First-principles data

- ScPdGa in Pnma, (001) surface, 7.5 Å film: LDA vacuum work function 4.4 eV
- SrAu3 in No. 166, (11-20) slab, film thickness 9.3 Å: r2SCAN+SOC (remark: doubtful) vacuum work function 4.2 eV
- MgAg3ZnGa in No. 11, (100) slab, film thickness 7.4 Å: PBEsol vacuum work function 4.2 eV
- Mg4IrPtIn2 in No. 187, (11-20) slab, film thickness 4.6 Å: r²SCAN vacuum work function 3.8 eV